First-principles data

| compound | case | method | remark | long-range migration barrier from the deepest site (charge +1) [eV] |
|---|---|---|---|---|
| interstitial hydrogen in amorphous InGaZnO4 quenched at 3 K/ps | number of atoms: 168, sample index: 5 | DD-PBE0 | a learned potential made the glass; the activation energy is too high, to judge by measurements | 1.16 |